At the LAK on r²SCAN geometries level, an O atom (bonded to 2 In, 1 Ga and 1 Zn at 1.81 to 2.41 Å) in amorphous InGaZnO4 of low density (4.75 g/cm³) (defect-free, quenched sample 8) (remark: such values missed their lab check; a learned potential made the glass) shows a C_Q(¹⁷O) of -3.09 MHz.